{"compound": "TiO", "space_group": "P-62m", "method": "r²SCAN", "heat of formation [eV/atom]": -2.8, "expt.": "TiO (phase not stated): formation enthalpy = -518.7 kJ/mol (298 K)"}